Formula & Symmetry & System & Functional & Remark & Result \\
\hline
AlSCl & R3m & - & PET-MAD-S 1.6+D3(BJ) (machine-learned potential) & - & compression modulus 29 GPa \\
TlCuO₂ & P4̄m2, no. 115 & - & BEEF-vdW & - & cell volume per atom 15.5 Å³ per atom \\
CTe2 & Pbcn & at 1 GPa & HSE06+D3 & - & calculated band gap 1.00 eV \\
In₃ZnCo₄ & P4/mmm, no. 123 & - & HISS & without LO-TO splitting & ω_max(Γ) 231 cm⁻¹ \\